SbTeTh (P4/nmm, #129) by HSE06 -> computed energy gap including spin-orbit interaction 0.00 eV
Hf2MoGa (P4/mmm) by r2SCAN -> computed energy gap including spin-orbit interaction 0.00 eV
Sc4CuAu2Ga (R-3m) by r2SCAN -> computed energy gap including spin-orbit interaction 0.00 eV
Ca3In3Pt2 (P-62m, #189) by r2SCAN -> computed energy gap including spin-orbit interaction 0.00 eV
AuBr3Tl (Cmc2_1, #36) by HSE06 -> computed energy gap including spin-orbit interaction 0.00 eV
HfRu3Sc2Si3 (Amm2, #38) by r2SCAN -> computed energy gap including spin-orbit interaction 0.00 eV
Ru5Ta2V (Pbam, #55) by r2SCAN -> computed energy gap including spin-orbit interaction 0.00 eV
Sc12Co5Sb (Immm) by r2SCAN -> computed energy gap including spin-orbit interaction 0.00 eV